Simulation summary

We ran r²SCAN with semicore states on an O atom (bonded to 3 In and 1 Zn at 2.06 to 2.24 Å) in amorphous indium gallium zinc oxide with an atomic ratio of In:Ga:Zn = 3:1:2 (non-defective cell, melt-quench realization 1) (remark: such values missed their lab check; a learned potential made the glass; the sign means little, as η is near 1) and found that its ¹⁷O QCC (C_Q) is 1.25 MHz.
We ran DD-PBE0 on HSE06 geometries on a defect pair of a substitutional Sn atom and a C interstitial defect (Sn_{Si}–C_{i}) in silicon (Si) (charge +1, spin 1/2, about Cs symmetry, nucleus: Si with 1 C at 1.82 Å and 3 Si at 2.34 to 2.40 Å, 1.82 Å from the atom with the most spin) (remark: sensitive to the k-mesh; rough, as it's sensitive to the k-mesh; the isotropic part lacks core polarization) and found that its Fermi-contact hyperfine coupling a for silicon-29 is 21.8 MHz and its anisotropic part b of the silicon-29 hyperfine interaction (where A∥ = a + 2b) is -1.78 MHz.